amorphous InGaZnO4 cooled from the melt at 270 K/ps, H atom (of a hydroxyl; nearest O at 0.979 and 1.95 Å; its O has Zn at 2.01 Å (which has 5 O), In at 2.14 Å (5 O)) at an O vacancy holding two H (charge +2; as one H on metal and a hydroxyl; the missing O was bonded to 2 In and 1 Ga; nearest metals Ga at 1.8 Å, In at 2.4 Å, Zn at 2.9 Å, In at 3.0 Å and In at 3.7 Å) by DFT (r2SCAN) (remark: such values missed their lab check, which had only other elements; a learned potential made the glass) -> ²H quadrupolar coupling constant (C_Q) 0.252 MHz, quadrupolar asymmetry parameter η_Q 0.05